amorphous HfO₂ with 6.7 F atoms/nm², surface Hf atom (bonded to 5 O and F, and to Ru of the adsorbate; 3.3 Å below the adsorbate-free surface's top heavy atom) beside intact adsorbed RuCp2, θ = 0.84 nm⁻² | PBEsol ΔSCF on r²SCAN+rVV10 geometries (remark: its lab check passed, but had no case like this; one small patch, and a learned potential made the glass; the surface is metastable, as it has a lower form; less sure for a transition metal in a compound) | core-level Hf 4f7/2 binding-energy shift (relative to the substrate's own line) 0.64 eV